Relaxed structures from a DFT study of Sn on Ga's site near the interface of amorphous SiO2 on amorphous InGaZnO4 (model 2)

They can include metastable forms and reference structures, such as a clean host or a free molecule. Learned potentials proposed many of the starting structures, and made any amorphous part.

A periodic cell (Ga19In20O150Si35SnZn20, charge +1), relaxed in HSE06:
245
Lattice="11 0 0 0 11 0 0 0 26.7144" pbc="T T T"
In 0.001 9.024 0.048
O 6.953 1.413 0.124
In 8.357 5.705 0.056
O 3.534 9.053 0.119
Zn 9.01 1.136 0.194
O 7.221 3.906 0.53
Zn 10.704 3.501 0.596
O 6.729 6.872 0.746
Zn 5.86 0.097 0.88
O 6.796 9.434 0.905
O 9.748 10.537 0.968
Ga 2.547 10.522 1.084
Zn 2.683 7.564 1.204
O 9.776 7.827 1.311
Zn 2.336 2.572 1.694
O 3.978 6.256 1.707
O 4.234 0.022 1.781
O 9.501 2.389 1.754
O 1.469 9.172 1.794
O 0.975 4.072 2.013
O 1.641 0.855 2.146
O 9.049 5.318 2.071
In 8.51 9.206 2.224
Zn 10.72 6.53 2.326
Zn 10.573 0.732 2.392
In 7.886 3.428 2.569
In 5.736 6.646 2.597
O 1.5 6.832 2.93
O 3.479 3.327 2.986
In 2.848 5.26 3.173
O 6.602 2.021 3.385
O 7.463 7.636 3.446
Ga 4.559 10.266 3.452
O 8.924 10.786 3.503
Ga 1.652 8.586 3.612
O 6.752 5.064 3.66
O 3.544 8.76 3.739
In 0.046 3.595 3.788
Ga 8.487 5.979 3.804
O 6.343 10.194 3.811
Zn 4.797 2.392 4.019
Zn 1.915 0.829 4.23
O 0.128 1.624 4.212
Ga 7.394 0.655 4.35
O 9.13 4.044 4.384
O 4.427 6.253 4.433
O 10.061 6.707 4.401
O 3.871 0.609 4.511
O 0.925 9.995 4.593
Zn 10.071 0.065 5.099
O 1.49 4.672 5.055
Zn 6.889 8.663 5.107
Ga 5.725 5.117 5.334
Ga 3.713 7.696 5.471
O 1.785 7.769 5.543
O 8.59 1.308 5.636
O 4.535 3.669 5.552
Ga 2.744 3.658 6.045
O 5.046 8.97 5.994
In 0.248 6.338 6.07
O 6.624 6.685 6.144
O 8.302 9.537 6.114
O 2.292 1.864 6.156
O 6.144 0.982 6.379
In 8.964 3.222 6.368
Ga 1.09 9.472 6.432
O 6.992 4.175 6.485
In 4.35 10.99 6.495
O 10.968 10.956 6.87
O 9.517 5.313 7.078
O 3.943 6.697 7.09
Ga 0.821 1.516 7.238
O 2.696 9.858 7.235
Zn 7.844 0.344 7.27
Ga 7.704 5.764 7.339
O 10.821 3.03 7.362
Zn 6.205 2.636 7.469
Zn 5.565 7.729 7.517
O 10.872 8.329 7.454
Ga 9.049 8.81 7.581
O 2.821 4.102 7.828
O 8.085 2.264 8.183
O 1.044 6.096 8.174
O 8.182 7.379 8.344
Ga 2.935 5.912 8.372
Zn 10.834 4.584 8.542
O 4.359 0.585 8.584
Zn 3.409 2.46 8.63
O 1.72 1.369 8.848
O 8.386 10.104 8.791
O 7.114 5.277 9.101
O 5.39 8.729 9.092
O 5.359 2.978 9.24
Ga 0.634 7.817 9.225
In 3.489 9.664 9.151
O 2.55 7.732 9.589
Ga 8.689 2.693 9.846
Ga 8.657 6.228 9.836
O 4.032 5.628 9.907
Ga 5.636 4.652 9.991
O 0.536 9.607 10.037
Zn 9.844 10.587 10.008
O 10.125 1.534 10.11
O 9.483 4.443 10.118
O 10.266 7.149 10.239
In 7.022 9.024 10.293
In 4.952 1.216 10.518
Sn 1.015 2.014 10.514
O 3.222 2.508 10.773
O 1.032 3.956 10.923
O 3.452 10.571 11.068
O 7.575 2.227 11.221
Ga 3.652 7.095 11.159
O 7.816 7.172 11.195
O 6.084 10.69 11.307
O 8.715 9.784 11.512
Ga 2.773 4.054 11.672
O 5.856 4.741 11.819
In 1.53 10.021 11.801
Zn 10.496 4.733 11.936
O 5.235 7.873 11.903
O 0.921 1.052 12.205
O 2.993 5.75 12.337
In 9.597 7.992 12.274
O 2.658 8.268 12.313
In 7.633 0.466 12.423
Zn 6.979 3.41 12.698
In 6.647 6.445 12.802
O 10.729 6.365 12.845
In 4.342 9.608 12.834
Zn 1.419 7.053 13.265
O 6.13 1.853 13.449
O 2.651 3.44 13.415
O 0.274 9.077 13.354
O 10.353 3.487 13.622
O 8.107 4.774 13.556
O 8.113 7.632 13.842
O 2.436 10.458 13.832
O 8.954 0.673 13.88
In 0.974 2.174 13.947
O 5.556 10.498 14.189
In 3.474 5.088 14.339
O 5.28 6.241 14.455
Si 1.12 9.87 14.535
Si 9.187 4.116 14.601
Si 5.591 1.015 14.741
O 0.166 0.098 15.03
O 2.165 6.515 15.119
O 4.145 1.569 15.236
Si 9.52 10.974 15.179
O 8.313 3.031 15.429
Si 8.152 8.119 15.387
O 9.012 9.47 15.393
O 4.015 8.251 15.625
Si 5.298 7.267 15.747
O 1.671 2.557 15.762
O 9.884 5.01 15.775
O 6.589 8.193 15.831
O 1.422 8.92 15.794
O 6.59 1.177 16.015
Si 2.518 7.782 16.091
Si 3.191 2.442 16.178
O 3.908 4.008 16.195
O 9.167 0.787 16.515
Si 7.973 1.865 16.492
O 8.819 7.19 16.5
O 5.094 6.258 16.991
Si 9.414 5.829 17.1
Si 4.669 4.78 17.471
O 3.188 1.947 17.694
O 2.569 7.523 17.661
O 5.94 3.933 17.879
O 8.287 5.04 17.94
O 7.948 2.415 18.003
O 10.574 6.207 18.154
O 0.771 0.793 18.421
Si 7.415 3.83 18.54
O 3.642 4.854 18.679
Si 2.038 1.775 18.813
Si 2.59 7.928 19.229
O 9.889 9.785 19.248
O 1.425 3.193 19.274
O 3.004 9.464 19.47
Si 10.871 0.059 19.568
Si 10.866 6.562 19.717
O 1.141 7.54 19.795
O 2.91 1.084 19.989
O 3.657 7.056 20.047
O 7.372 3.857 20.143
Si 3.8 5.465 20.182
O 9.934 1.141 20.345
O 9.697 7.439 20.429
O 0.132 5.155 20.49
Si 2.57 10.608 20.54
Si 9.302 9.002 20.589
O 0.974 10.518 20.635
Si 1.264 4.004 20.666
O 5.261 5.238 20.741
O 7.711 9.061 20.942
O 2.652 4.754 21.052
Si 6.495 4.442 21.375
Si 9.399 0.597 21.784
O 0.98 2.885 21.792
O 9.827 9.988 21.821
O 7.781 0.542 21.887
O 3.202 10.472 21.988
O 5.872 3.239 22.245
O 7.345 5.471 22.243
Si 7.259 10.015 22.205
O 5.668 9.882 22.291
O 10.039 1.521 22.935
Si 4.424 10.603 23.007
Si 0.455 2.273 23.18
O 4.882 1.099 23.38
O 9.61 4.984 23.404
O 8.81 7.396 23.366
Si 8.253 5.876 23.509
Si 5.306 2.626 23.603
O 7.851 9.724 23.696
O 1.38 1.227 24.02
O 3.952 3.359 24.166
O 0.457 3.479 24.238
O 0.931 6.001 24.277
Si 8.869 8.656 24.376
O 3.939 9.905 24.366
Si 10.767 4.896 24.497
O 6.453 2.816 24.743
O 3.21 7.353 24.775
O 10.303 9.157 24.84
O 7.532 5.626 24.901
Si 2.058 6.378 25.37
Si 4.011 8.644 25.353
O 5.582 8.272 25.46
Si 1.207 1.277 25.642
Si 3.461 3.529 25.691
O 8.163 8.169 25.785
O 2.77 4.971 25.893
O 10.215 4.912 26.043
O 10.788 1.824 26.191
O 2.37 2.383 26.24
O 1.546 10.823 26.252
Si 6.347 2.876 26.358
Si 6.746 8.207 26.541
O 1.317 7.15 26.579
O 4.748 3.166 26.652

A periodic cell (Ga19In20O150Si35SnZn20, charge +1), relaxed in HSE06:
245
Lattice="11 0 0 0 11 0 0 0 26.7144" pbc="T T T"
In 10.998 9.005 0.033
O 6.959 1.398 0.119
In 8.37 5.699 0.055
O 3.526 9.034 0.116
Zn 9.012 1.115 0.185
O 7.23 3.893 0.524
Zn 10.716 3.476 0.589
O 6.739 6.866 0.732
Zn 5.863 0.094 0.903
O 6.795 9.425 0.896
O 9.743 10.51 0.955
Ga 2.54 10.495 1.081
Zn 2.683 7.55 1.213
O 9.774 7.796 1.287
Zn 2.355 2.534 1.689
O 3.981 6.242 1.693
O 4.221 0.004 1.78
O 9.518 2.365 1.757
O 1.458 9.146 1.802
O 0.997 4.043 2.002
O 1.619 0.829 2.131
O 9.064 5.296 2.057
In 8.51 9.18 2.21
Zn 10.736 6.505 2.295
Zn 10.553 0.695 2.397
In 7.896 3.407 2.559
In 5.747 6.628 2.572
O 3.519 3.31 2.946
O 1.503 6.799 2.952
In 2.864 5.227 3.158
O 6.597 1.991 3.338
O 7.476 7.618 3.441
Ga 4.541 10.25 3.459
O 8.928 10.753 3.498
O 6.765 5.049 3.634
Ga 1.624 8.564 3.624
O 3.518 8.746 3.729
In 0.062 3.551 3.764
Ga 8.504 5.957 3.787
O 6.334 10.165 3.763
Zn 4.803 2.367 3.994
Zn 1.887 0.759 4.202
O 0.149 1.595 4.238
Ga 7.372 0.628 4.324
O 9.153 4.013 4.361
O 4.44 6.242 4.403
O 10.084 6.683 4.375
O 3.819 0.606 4.48
O 0.888 9.962 4.62
Zn 10.066 0.057 5.122
O 1.554 4.577 5.051
Zn 6.869 8.667 5.088
Ga 5.735 5.131 5.306
Ga 3.718 7.702 5.443
O 8.57 1.282 5.594
O 4.579 3.632 5.571
O 1.776 7.772 5.555
In 0.322 6.233 5.981
O 5.012 9.008 5.976
Ga 2.79 3.594 6.13
O 6.646 6.686 6.124
O 8.279 9.553 6.123
O 6.085 0.947 6.245
O 2.368 1.789 6.316
In 8.988 3.164 6.349
O 7.046 4.186 6.405
In 4.231 0.08 6.51
Ga 1.055 9.434 6.481
O 10.973 10.949 6.904
O 9.56 5.279 6.998
O 3.99 6.678 7.019
Zn 7.746 0.295 7.226
Zn 6.094 2.664 7.222
Ga 7.771 5.733 7.268
O 2.646 9.883 7.291
Ga 0.842 1.487 7.353
O 10.813 2.997 7.378
Zn 5.574 7.755 7.471
O 10.834 8.362 7.601
Ga 9.007 8.828 7.599
O 2.884 4.087 7.889
O 1.143 6.067 7.977
O 7.978 2.131 8.081
Ga 3.008 5.92 8.335
O 8.141 7.357 8.281
Zn 10.787 4.632 8.529
O 4.353 0.631 8.612
O 8.187 9.981 8.847
Zn 3.288 2.482 8.897
O 5.438 3.106 8.99
O 1.541 1.508 9.085
O 7.381 5.103 9.108
O 5.338 8.691 9.076
Ga 0.589 7.553 9.227
In 3.508 9.677 9.16
O 2.473 7.682 9.601
Ga 8.533 2.363 9.774
O 4.24 5.807 9.788
Ga 8.59 6.329 9.771
Ga 5.712 4.673 9.897
O 10.394 6.219 9.877
O 9.844 1.074 10.057
Zn 9.613 10.236 10.14
O 9.841 3.631 10.244
In 5.333 1.406 10.34
In 6.821 8.972 10.443
Sn 0.396 2.188 10.52
O 0.035 8.964 10.532
O 3.735 2.607 10.86
O 3.235 10.507 11.007
O 7.306 2.055 11.131
O 1.235 3.912 11.06
Ga 3.697 7.082 11.156
O 7.964 7.207 11.219
O 5.871 10.675 11.354
O 6.014 4.788 11.711
O 8.451 9.746 11.715
Ga 2.934 3.897 11.783
Zn 10.644 4.855 11.784
In 1.411 10.04 11.772
O 5.327 7.913 11.87
O 0.793 1.124 12.143
O 3.146 5.679 12.308
O 2.723 8.26 12.339
In 9.6 8.128 12.443
In 7.385 0.36 12.635
Zn 6.99 3.411 12.648
O 10.787 6.486 12.699
In 4.289 9.734 12.741
In 6.708 6.433 12.809
Zn 1.453 7.126 13.269
O 0.309 9.105 13.438
O 2.741 3.425 13.546
O 8.103 4.76 13.543
O 6.131 1.973 13.557
O 10.401 3.567 13.613
O 2.422 10.561 13.784
O 8.921 0.705 13.869
In 0.988 2.214 13.907
O 8.143 7.578 13.926
O 5.614 10.594 14.124
In 3.493 5.16 14.357
O 5.318 6.292 14.454
Si 9.212 4.139 14.583
Si 1.159 9.959 14.566
Si 5.579 1.086 14.802
O 0.157 0.157 15.027
O 2.173 6.599 15.114
Si 9.515 0.017 15.166
O 4.118 1.542 15.302
O 9.02 9.498 15.344
O 8.375 3.042 15.438
Si 8.173 8.142 15.447
O 4.055 8.293 15.657
O 1.625 2.534 15.77
O 9.853 5.091 15.751
Si 5.325 7.295 15.763
O 1.508 9.04 15.833
O 6.613 8.226 15.883
O 6.59 1.22 16.065
Si 2.551 7.848 16.108
Si 3.147 2.47 16.182
O 3.885 4.031 16.2
O 9.153 0.781 16.527
Si 7.996 1.897 16.508
O 8.868 7.275 16.588
O 5.096 6.262 16.985
Si 9.417 5.86 17.114
Si 4.662 4.787 17.473
O 3.162 2.002 17.708
O 2.574 7.543 17.67
O 5.936 3.936 17.873
O 8.261 5.084 17.927
O 7.982 2.458 18.013
O 10.591 6.171 18.175
O 0.757 0.811 18.425
Si 7.412 3.862 18.538
O 3.645 4.872 18.689
Si 2.017 1.8 18.822
Si 2.587 7.941 19.241
O 9.885 9.793 19.244
O 1.397 3.214 19.288
O 2.999 9.477 19.48
Si 10.861 0.07 19.57
Si 10.867 6.563 19.733
O 1.138 7.547 19.799
O 2.895 1.103 19.99
O 7.367 3.885 20.139
O 3.651 7.067 20.061
Si 3.795 5.476 20.195
O 9.92 1.147 20.349
O 9.69 7.445 20.421
O 0.127 5.17 20.532
Si 2.561 10.627 20.544
Si 9.294 9.007 20.581
O 0.965 10.532 20.638
Si 1.256 4.013 20.686
O 5.253 5.249 20.763
O 7.703 9.065 20.929
O 2.649 4.759 21.063
Si 6.49 4.446 21.381
Si 9.388 0.596 21.785
O 0.979 2.883 21.802
O 9.818 9.988 21.817
O 7.77 0.541 21.887
O 3.196 10.494 21.991
O 5.875 3.23 22.24
Si 7.248 10.011 22.196
O 7.344 5.468 22.252
O 5.658 9.872 22.284
O 10.032 1.516 22.939
Si 4.421 10.597 23.009
Si 0.451 2.26 23.184
O 4.899 1.085 23.393
O 9.613 4.974 23.408
O 8.818 7.39 23.357
Si 8.26 5.872 23.511
Si 5.315 2.616 23.602
O 7.845 9.716 23.684
O 1.377 1.208 24.016
O 3.957 3.345 24.163
O 0.458 3.463 24.246
O 0.935 5.986 24.279
Si 8.87 8.654 24.363
O 3.928 9.887 24.36
Si 10.77 4.881 24.5
O 6.464 2.813 24.739
O 3.21 7.333 24.778
O 10.306 9.154 24.825
O 7.541 5.63 24.905
Si 2.061 6.356 25.375
Si 4.007 8.629 25.35
O 5.579 8.262 25.453
Si 1.208 1.252 25.638
Si 3.465 3.506 25.688
O 8.164 8.174 25.772
O 2.771 4.947 25.894
O 10.223 4.895 26.047
O 10.789 1.802 26.186
O 2.377 2.355 26.235
O 1.542 10.796 26.246
Si 6.355 2.862 26.354
Si 6.747 8.203 26.528
O 4.754 3.145 26.646
O 1.318 7.126 26.586

A periodic cell (Ga19In20O150Si35SnZn20, net moment 1 μB), relaxed in HSE06:
245
Lattice="11 0 0 0 11 0 0 0 26.7144" pbc="T T T"
In 10.991 8.997 0.037
O 6.953 1.399 0.102
In 8.376 5.713 0.076
O 3.514 9.028 0.11
Zn 9.007 1.104 0.185
O 7.224 3.898 0.519
Zn 10.701 3.469 0.599
O 6.727 6.876 0.725
Zn 5.872 0.115 0.94
O 6.792 9.437 0.891
O 9.739 10.498 0.952
Ga 2.531 10.493 1.082
Zn 2.672 7.543 1.217
O 9.751 7.774 1.266
O 9.494 2.349 1.736
Zn 2.337 2.526 1.708
O 3.974 6.234 1.684
O 1.444 9.142 1.792
O 4.214 10.997 1.777
O 0.983 4.027 2.006
O 1.61 0.819 2.13
O 9.057 5.283 2.059
In 8.5 9.17 2.216
Zn 10.717 6.507 2.316
Zn 10.538 0.693 2.408
In 7.886 3.393 2.561
In 5.737 6.623 2.572
O 3.534 3.314 2.919
O 1.498 6.798 2.934
In 2.86 5.223 3.162
O 6.584 1.966 3.317
O 7.471 7.605 3.433
Ga 4.534 10.238 3.457
O 8.914 10.748 3.494
O 6.75 5.035 3.627
Ga 1.619 8.559 3.624
O 3.513 8.733 3.712
In 0.063 3.558 3.792
Ga 8.491 5.939 3.796
O 6.329 10.15 3.75
Zn 4.794 2.359 3.986
Zn 1.876 0.76 4.228
O 0.13 1.589 4.22
Ga 7.35 0.619 4.343
O 9.135 4.007 4.356
O 4.434 6.235 4.398
O 10.077 6.675 4.365
O 3.817 0.598 4.474
O 0.88 9.958 4.615
O 1.56 4.583 5.042
Zn 10.052 0.04 5.123
Zn 6.868 8.652 5.088
Ga 5.726 5.121 5.308
Ga 3.713 7.691 5.442
O 1.776 7.767 5.542
O 8.571 1.278 5.59
O 4.572 3.618 5.562
In 0.311 6.241 5.991
O 5.01 8.996 5.965
Ga 2.784 3.584 6.127
O 6.644 6.679 6.114
O 8.286 9.542 6.107
O 6.096 0.933 6.22
O 2.34 1.782 6.279
In 8.981 3.16 6.352
O 7.035 4.179 6.405
In 4.24 0.062 6.504
Ga 1.052 9.429 6.48
O 10.964 10.941 6.903
O 9.553 5.274 6.995
O 3.991 6.663 7.015
Zn 7.754 0.29 7.232
Zn 6.09 2.649 7.223
Ga 7.762 5.727 7.27
O 2.644 9.877 7.281
Ga 0.836 1.478 7.351
O 10.813 2.993 7.362
Zn 5.57 7.747 7.474
O 10.835 8.341 7.585
Ga 9.008 8.821 7.591
O 2.885 4.074 7.884
O 1.144 6.057 7.984
O 7.975 2.128 8.08
Ga 3.009 5.908 8.338
O 8.135 7.355 8.278
Zn 10.786 4.62 8.524
O 4.354 0.635 8.595
O 8.194 9.985 8.831
Zn 3.292 2.478 8.9
O 5.441 3.101 8.991
O 1.543 1.504 9.079
O 7.382 5.097 9.11
O 5.336 8.698 9.069
Ga 0.593 7.547 9.23
In 3.499 9.681 9.162
O 2.478 7.676 9.603
Ga 8.534 2.363 9.774
O 4.241 5.798 9.79
Ga 8.587 6.33 9.77
Ga 5.714 4.668 9.9
O 10.394 6.212 9.885
O 9.845 1.073 10.06
Zn 9.619 10.233 10.13
O 9.848 3.63 10.233
In 5.332 1.399 10.34
In 6.821 8.974 10.44
Sn 0.401 2.186 10.522
O 0.031 8.95 10.539
O 3.737 2.607 10.863
O 3.245 10.525 11.01
O 7.313 2.061 11.139
O 1.242 3.916 11.059
Ga 3.699 7.092 11.149
O 7.97 7.206 11.225
O 5.879 10.676 11.366
O 6.012 4.79 11.719
Zn 10.658 4.895 11.728
O 8.46 9.754 11.714
Ga 2.941 3.907 11.78
In 1.414 10.049 11.767
O 5.33 7.912 11.873
O 0.794 1.13 12.152
O 3.144 5.691 12.308
O 2.725 8.272 12.34
In 9.612 8.133 12.432
In 7.404 0.367 12.63
Zn 6.996 3.416 12.646
O 10.787 6.482 12.718
In 4.297 9.745 12.739
In 6.713 6.441 12.81
Zn 1.456 7.136 13.262
O 2.754 3.435 13.55
O 0.319 9.108 13.454
O 6.154 1.977 13.575
O 10.396 3.56 13.632
O 8.094 4.763 13.569
O 2.432 10.573 13.797
O 8.918 0.702 13.899
In 0.994 2.232 13.905
O 8.153 7.59 13.935
O 5.62 10.595 14.141
In 3.503 5.176 14.346
O 5.326 6.306 14.468
Si 9.214 4.14 14.593
Si 1.169 9.967 14.572
Si 5.595 1.086 14.81
O 0.165 0.159 15.047
O 2.181 6.608 15.122
Si 9.526 0.016 15.188
O 4.135 1.553 15.31
O 9.037 9.498 15.384
O 8.378 3.051 15.468
Si 8.181 8.147 15.455
O 4.064 8.303 15.683
O 1.637 2.545 15.774
O 9.861 5.091 15.763
Si 5.335 7.306 15.773
O 1.519 9.053 15.848
O 6.621 8.239 15.897
O 6.597 1.217 16.085
Si 2.556 7.855 16.112
Si 3.16 2.484 16.177
O 3.898 4.043 16.202
Si 8.002 1.895 16.521
O 9.165 0.785 16.55
O 8.858 7.27 16.604
O 5.116 6.273 17.001
Si 9.422 5.86 17.12
Si 4.673 4.797 17.474
O 3.174 2.018 17.708
O 2.572 7.541 17.677
O 5.943 3.945 17.888
O 7.98 2.451 18.033
O 8.281 5.078 17.951
O 10.6 6.179 18.178
O 0.764 0.82 18.418
Si 7.419 3.86 18.549
O 3.651 4.88 18.689
Si 2.024 1.811 18.812
Si 2.591 7.945 19.242
O 9.89 9.799 19.235
O 1.399 3.22 19.286
O 3.004 9.482 19.478
Si 10.866 0.078 19.559
Si 10.873 6.569 19.733
O 1.142 7.556 19.81
O 2.898 1.11 19.983
O 3.653 7.074 20.069
O 7.371 3.885 20.153
Si 3.8 5.481 20.193
O 9.923 1.154 20.338
O 9.694 7.452 20.419
O 0.133 5.177 20.535
Si 2.564 10.635 20.536
Si 9.298 9.015 20.572
O 0.968 10.539 20.628
Si 1.26 4.018 20.686
O 5.258 5.256 20.762
O 7.706 9.073 20.918
O 2.654 4.762 21.062
Si 6.486 4.446 21.388
Si 9.389 0.605 21.774
O 0.982 2.885 21.799
O 9.821 9.997 21.806
O 7.77 0.548 21.871
O 3.2 10.502 21.982
O 5.858 3.227 22.233
Si 7.251 10.018 22.188
O 7.333 5.462 22.271
O 5.661 9.877 22.278
O 10.03 1.525 22.926
Si 4.421 10.597 23.007
Si 0.452 2.263 23.181
O 4.9 1.082 23.395
O 9.611 4.979 23.408
O 8.806 7.394 23.352
Si 8.258 5.874 23.522
Si 5.308 2.617 23.603
O 7.854 9.727 23.67
O 1.372 1.206 24.009
O 3.947 3.341 24.158
O 0.457 3.466 24.238
O 0.933 5.986 24.272
O 3.919 9.88 24.348
Si 8.867 8.658 24.361
Si 10.768 4.883 24.503
O 6.461 2.825 24.73
O 3.211 7.329 24.767
O 10.307 9.147 24.819
O 7.55 5.635 24.92
Si 4 8.627 25.348
Si 2.06 6.356 25.37
O 5.574 8.271 25.445
Si 1.203 1.25 25.636
Si 3.458 3.502 25.687
O 8.152 8.192 25.763
O 2.766 4.945 25.883
O 10.222 4.892 26.046
O 10.782 1.799 26.171
O 2.37 2.353 26.225
O 1.542 10.795 26.237
Si 6.354 2.868 26.35
Si 6.739 8.215 26.527
O 4.751 3.145 26.635
O 1.316 7.128 26.574
